GaFeN₈ in P1̄
functional: GGA-PBEsol
remark: doubtful: two programs disagree under PBEsol
FeN₄–GaN₄ mixing energy (P1̄ endmembers as reference): 95.91 meV/atom